DFT results

compound & symmetry & case & functional & remark & result \\
\hline
bare Cu(111) & - & bis(ethylcyclopentadienyl)ruthenium adsorbed on a full inhibitor layer of diethyl sulfide (bound by Et2S → C4H9S* + ½ H2; 2.7 per nm²), less one molecule per cell,, 1.48 nm² cell, gas at 10 Pa & transition-state theory on optB88-vdW//r2SCAN+rVV10 & not checked against measurements; with estimated vibrations & log10 of the equilibrium fractional coverage by the intact molecule at 250 °C, ignoring reactions -3.8 \\
CH₃CH* dissociation to CH₃C* + H* at the (0001) surface of ruthenium & - & - & harmonic transition-state theory on rev-vdW-DF2 & this method missed its lab check on barriers & base-10 logarithm of the forward reaction rate constant in s⁻¹ at 200 °C 13.0; base-10 logarithm of the forward reaction rate constant in s⁻¹ at 300 °C 13.1; base-10 logarithm of the forward reaction rate constant in s⁻¹ at 400 °C 13.1; log10(k_rev/s⁻¹) at 300 °C, per site at unit coverages 5.8 \\
amorphous InGaZnO4 (cooled at 270 K/ps) & - & O atom (bonded to 2 In and 2 Zn; 2.89 Å from the defect) at interstitial H (charge +1; as a hydroxyl; nearest metals Ga at 2.5 Å, Ga at 2.6 Å, Ga at 2.7 Å, In at 2.8 Å and Zn at 2.8 Å) & r²SCAN & such values missed their lab check; a learned potential made the glass; the sign means little, as η is near 1 & ¹⁷O quadrupole coupling constant (C_Q) -2.82 MHz; asymmetry parameter η of the electric field gradient tensor 0.91 \\
pristine Mo(110) & - & inhibitor layer of phenylphosphonic acid (bound by PhPO3H2 → PC6H6O3* + ½ H2), 1.54 nm² cell & optB88-vdW//r2SCAN+rVV10 & r2SCAN+rVV10 missed its lab check on layers' densities and losses & reaction energy per added molecule from 0 to 0.7 per nm² -4.67 eV; reaction energy per added molecule from 0.7 to 1.3 per nm² -4.73 eV; reaction energy per added molecule from 1.3 to 2 per nm² -4.99 eV; reaction energy per added molecule from 2 to 2.6 per nm² -1.60 eV \\
amorphous indium gallium zinc oxide with an atomic ratio of In:Ga:Zn = 2:1:1 & - & O atom (bonded to 2 In and 1 Ga; 3.19 Å from the defect) at interstitial H (charge -1; as H on metal; nearest metals In at 1.9 Å, In at 2.0 Å, Ga at 3.2 Å, Ga at 3.3 Å and In at 3.3 Å) & r²SCAN & such values missed their lab check; a learned potential made the glass; usually not the lowest form at this charge & ¹⁷O quadrupole coupling constant (C_Q) 6.00 MHz; asymmetry parameter η of the electric field gradient tensor 0.53 \\
gaseous YCl2(OMe)⁺ & - & doublet, cation of: dichloro(methoxo)yttrium & ωB97X-D3(BJ) & - & Y partial atomic charge (Hirshfeld) 1.07 e; q_Hirshfeld per Cl atom -0.20 e; net Hirshfeld charge on the methoxide ligand 0.33 e; net Hirshfeld spin population at the Y site 0.01; Hirshfeld Nα − Nβ for each Cl atom 0.01; integrated spin density on the MeO moiety (Hirshfeld partitioning) 0.96 \\
cubic AlMo₃ & Pm-3n, #223 & aluminum atoms randomly occupying molybdenum lattice sites, 3.1 per 100 lattice sites, or 4% of the Mo sites & r2SCAN on PBEsol geometries & - & N(EF) 0.42 states/(eV atom) \\
indium gallium oxide (amorphous, 3 In per 1 Ga) & - & In atom (bonded to 5 O; 3.88 Å from the defect) at an O vacancy (charge +2; the missing O was bonded to 3 In; nearest metals In at 2.2 Å, In at 2.3 Å, In at 2.3 Å, In at 3.6 Å and In at 3.6 Å) & r²SCAN & such values missed their lab check, which had only other elements; a learned potential made the glass & ¹¹⁵In quadrupole coupling C_Q (eQV_zz/h) -313 MHz; asymmetry parameter η of the electric field gradient tensor 0.69 \\
hydroxylated monoclinic HfO2(-111), with 2.3 terminal OH and 2.3 bridging OH per nm² & - & adsorbed product of the step O-Hf(NEtMe)3* + H2O → O-Hf(NEtMe)2(OH)* + HNEtMe (earlier: Hf(NEtMe)4 binds at O-H and loses NEtMe as HNEtMe), coverage 0.76 per nm² & r2SCAN on r2SCAN+rVV10 geometries & the product may have lower forms & ΔE_vac relative to the adsorbate-free surface -0.60 eV \\
amorphous In-Ga-Zn oxide (In:Ga:Zn = 4:2:3) & - & O atom (bonded to 2 In and 2 Zn; 3.40 Å from the defect) at interstitial H (charge -1; as a hydroxyl; nearest metals Ga at 2.3 Å, Zn at 2.5 Å, Zn at 2.5 Å, Zn at 2.5 Å and Ga at 2.6 Å) & r²SCAN & such values missed their lab check; a learned potential made the glass; it may ionize in a larger cell; metals trap two of the electrons, and in HSE06 such forms are almost never as stable as charge +1 & ¹⁷O quadrupole coupling constant (C_Q) -2.10 MHz; asymmetry parameter η of the electric field gradient tensor 0.61 \\
H_i near the SiO₂/Si₀.₇₅Ge₀.₂₅(110) interface, Si₀.₇₅Ge₀.₂₅ strained to Si & - & 0.1 Å into the Si0.75Ge0.25 from interface 2, bonded to 2 Si at charge +1, bonded to 1 Si at charge -1 & HSE06 & one site in one model; a metastable level; its depth differs with its charge; this method missed its lab check & trap energy ET − EV for the +1/0 transition, with respect to the Si₀.₇₅Ge₀.₂₅ valence band 0.66 eV; energy from the +1/0 defect transition level up to the Si₀.₇₅Ge₀.₂₅ CBM 0.23 eV; (+1/0) charge transition level above the VBM of amorphous SiO₂ 4.53 eV; conduction band minimum of amorphous SiO₂ minus the (+1/0) charge transition level 2.94 eV \\
reaction Ti(CH3CH(CH3)O)* → Ti* + CH3CH(CH3)O* on Si-terminated C54-TiSi2(111) & - & - & optB88-vdW//rev-vdW-DF2 & this method puts whole depositions too far uphill & reaction energy at infinite separation of the adsorbed species 0.96 eV \\
CH₃-functionalized a-SiO₂ with 4.1 Si-CH₃ sites per nm² & - & C atom (in a molecule with no bond to the surface; bonded to 3 H and C; one of 4 alike) of intact adsorbed Hf(NEtMe)4, coverage 0.69 per nm² & r2SCAN+rVV10 & one small patch, and a learned potential made the glass & C–H bond length 1.09 Å; internuclear distance of the carbon-carbon bond 1.53 Å; height z (z = 0 at the top heavy atom of the adsorbate-free surface) 2.1 Å \\
monoclinic Al₇InN₈ & Cm, #8 & substitutional Si on the In site, an ordered alloy, with chemical potentials relative to the elements of -2.71 eV for Si and 0 eV for In & r2SCAN with HSE06 band edges & not checked against measurements & defect formation energy at the valence band maximum (q = +1) -3.18 eV; defect formation enthalpy with the Fermi energy at midgap -0.92 eV \\
D022 Al3Nb(112) with a flat, clean surface & - & primitive surface cell & PBEsol + Boltzmann transport & the same calculation in r2SCAN missed its lab check on pure metals & 1 − p, with p the Fuchs specularity parameter (0 for specular reflection) 0.714; ⟨Δρ·d⟩ per surface, average over current directions, thick film 104.39 μΩ cm nm; (ρ − ρ_bulk)·d per surface of a thick film, current parallel to [11-1] 157.67 μΩ cm nm; (ρ − ρ_bulk)·d per surface of a thick film, current parallel to [1-10] 51.33 μΩ cm nm; surface diffuseness 1 − p of the unrelaxed structure (0 = fully specular) 0.705; excess resistivity × film thickness per surface, thick-film limit, assuming completely diffuse surface scattering 146.17 μΩ cm nm \\
bare W(110) & - & bis(ethylcyclopentadienyl)ruthenium adsorbed on a full inhibitor layer of acetic acid (bound by AcOH → C2H3O2* + ½ H2; 7.4 per nm²), 1.48 nm² cell & optB88-vdW//r2SCAN+rVV10 & not checked against measurements & non-dissociative adsorption energy (negative if bound) -0.74 eV \\
aluminum arsenide (AlAs) & - & missing As atom, charge -1, atom: Al with 3 As at 2.48 to 2.68 Å and 1 Al at 2.86 Å, 2.1 Å from the defect & r2SCAN ΔSCF & such values missed their lab check, which had only other elements & Al 2p core-level shift (CLS) referenced to the ideal bulk crystal -0.53 eV; initial-state Al 2p binding-energy shift with respect to the pristine crystal -0.26 eV; ΔEB(Al 2p) due to final-state effects (vs. the pristine host) -0.27 eV \\
hydroxylated rutile SnO2(110), with 4.7 terminal OH and 4.7 bridging OH per nm², after adsorbing 0.8 HF per nm² & - & 1.29 nm² cell & HSE06//r2SCAN+rVV10 & sensitive to the slab's thickness & valence band maximum of the slab's upper half relative to vacuum -8.49 eV; local LUMO energy in the slab's upper half (vacuum level as zero) -5.11 eV \\
monoclinic arsenic(III) selenide (As₂Se₃) & C2/m, #12 & substitutional P on the Se site, on the 4i site with 3 As neighbours at a mean 2.64 Å, in the growth that favours it most, with chemical potentials relative to the elements of 0 eV for P and -0.2 eV for Se & r2SCAN+rVV10 with HSE06 band edges & not checked against measurements & defect formation energy at the valence band maximum (q = +1) 0.75 eV; defect formation energy at the valence band maximum (q = -1) 1.07 eV; defect formation enthalpy with the Fermi energy at midgap 0.54 eV \\
elementary step AlBr₂* + * → AlBr* + Br* on Al₃Ti(110) with Al termination & - & - & harmonic transition-state theory on rev-vdW-DF2 & this method missed its lab check on barriers & base-10 logarithm of the forward reaction rate constant in s⁻¹ at 200 °C 9.1; base-10 logarithm of the forward reaction rate constant in s⁻¹ at 300 °C 9.7; base-10 logarithm of the forward reaction rate constant in s⁻¹ at 400 °C 10.1; log10(k_rev/s⁻¹) at 300 °C, per site at unit coverages 12.4 \\
distorted, bare (100) slab of cubic TaN & - & Cl atom (bonded to Al) of intact adsorbed AlCl3, coverage 0.65 per nm² & PBEsol ΔSCF on r2SCAN+rVV10 geometries & its lab check passed, but had no case like this; the thin slab distorts; the surface is metastable, as it has a lower form; the slab is probably too thin, so it may be 0.4 eV off & Cl 2p3/2 XPS peak position on a Fermi-referenced binding-energy scale calibrated with one measured line 200.16 eV \\
amorphous Al₂O₃ surface with an OH density of 7.2 nm⁻² & - & reaction O-H* + MoO2Cl2 → O-MoO2Cl* + HCl at a full inhibitor layer of CF3C2H4SH (bound by CF3C2H4SH + OH* → C3H4SF3* + H2O; 2.7 per nm²), 1.11 nm² cell & ωB97M-V//r2SCAN+rVV10 & not checked against measurements; one patch of a glass that a learned potential made; the separated products may be too high; the slab has a lower form & ΔEr for non-interacting reactants going to non-interacting products -0.42 eV \\
beta-Si3N4 & P63/m & interstitial Ag, charge -1, atom: Si with 4 N at 1.78 to 1.83 Å, 2.5 Å from the defect & HSE06 ΔSCF on r2SCAN geometries & such values missed their lab check; the frozen core may make Si's shifts 10 to 20% too large & Si 2p core-level shift (CLS) referenced to the ideal bulk crystal -1.17 eV \\
Si–Si bond cleavage in the silicon cluster model SiH(SiH₃)₂-SiH₃ by HF with HCl in aqueous solution & - & 3 further explicit waters, etchant at 1 mol/L, its parts already together, direct path with no adduct & ωB97M-V/C-PCM//B3LYP-D4 & this method missed its lab check & Gibbs free energy of activation ΔG‡ at 25 °C for the greatest climb from the reactants or any previously reached minimum 142.2 kJ/mol; log10 of the per-bond transition state theory rate in s⁻¹ at 25 °C with 1 M preformed etchant complex -12.1 \\
tetragonal zirconium oxide (ZrO₂) & P4₂/nmc, #137 & interstitial Ar & G₀W₀@r2SCAN + r2SCAN relaxation energies & a lower state may be missing; the carriers may be the host's own; an unsure finite-size correction; the host's gap may be too narrow; the carriers probably lie mostly on the host's atoms; a doubtful quasiparticle; not converged with the cell's size; not checked against measurements & (4+/2+) defect level above the top of the valence band 1.45 eV \\
beta-gallia & C2/m, #12 & substitutional As on the O site, on the O site with 3 Ga neighbours at a mean 1.87 Å, net spin 1 μB at charge +2 and 0 μB at charge +1, in a metastable form at charge +2 & HSE06 & one charge is never the lowest (negative U); the carrier changes its orbital on the way; the host also self-traps holes; such barriers missed their lab check, and real ones can be far lower & Marcus barrier height for hole trapping at the defect with charge +1 0.00 eV \\
an isolated pair of neutral Be and Ir atoms & - & lowest electronic state found, head-on collision, by centre-of-mass energy & scalar-relativistic r2SCAN & not checked against measurements; lacks spin-orbit coupling, which matters here & minimum approach distance at an energy of 1 eV 1.437 Å; minimum approach distance at an energy of 3 eV 1.370 Å; minimum approach distance at an energy of 10 eV 1.228 Å; minimum approach distance at an energy of 30 eV 1.023 Å; minimum approach distance at an energy of 100 eV 0.789 Å \\
amorphous indium gallium zinc oxide with an atomic ratio of In:Ga:Zn = 3:1:1 & - & In atom (bonded to 5 O; 3.51 Å from the defect) at an O vacancy holding one H (charge +1; as H on metal; the missing O was bonded to 1 In and 3 Zn; nearest metals Zn at 2.0 Å, Zn at 2.1 Å, Zn at 2.4 Å, In at 2.5 Å and In at 3.0 Å) & HSE06 on r2SCAN geometries & such values missed their lab check, which had only other elements; a learned potential made the glass; the sign means little, as η is near 1 & ¹¹⁵In quadrupole coupling C_Q (eQV_zz/h) 158 MHz \\
bare (111)-oriented Cu₂O surface & - & ordered monolayer of the carboxylic acid C12H24O2 (R-COOH → RCOO* + H*, R = undecyl, H* on a surface anion), 3.23 molecules per nm², 1 per cell & rev-vdW-DF2 & not checked against measurements; a non-stoichiometric surface may be more stable; protons moved, so the layer isn't quite the equation's product; includes a rearrangement of the surface & SAM formation energy per molecule vs the unfunctionalized surface and gas-phase precursor (negative if exothermic) -2.33 eV; area-normalised energy of reaction between the uncoated substrate and the vapour (negative when exothermic) -7.5 eV/nm² \\
magnesium-doped wurtzite ZnO (16.7% of cation sites) & - & (0001) film at +3% biaxial strain, one quasi-random Zn40Mg8O48 cell & r2SCAN+rVV10 & - & average Bader charge of Zn 1.28 e; average Bader charge of Mg 1.74 e; average Bader charge of O -1.36 e \\
non-crystalline In₂O₃ & - & O atom (neighbours In at 2.11 Å (which has 6 O), In at 2.11 Å (6 O), In at 2.16 Å (6 O), In at 2.35 Å (6 O)), defect-free, quenched sample 4 & r²SCAN & not checked against measurements; a learned potential made the glass & initial-state ΔBE(O 1s) vs. the O mean in the defect-free film 0.03 eV \\
gas-phase reaction Mo(OH)6 → Mo(OH)5 + OH & - & - & ωB97M-V//PBE0-D3(BJ) & not checked against measurements & bond dissociation energy at 298 K (as an enthalpy) 199.5 kJ/mol; reaction Gibbs free energy at 298 K and 1 bar 144 kJ/mol; reaction Gibbs free energy at 500 K and 1 bar 108 kJ/mol; reaction Gibbs free energy at 700 K and 1 bar 72 kJ/mol \\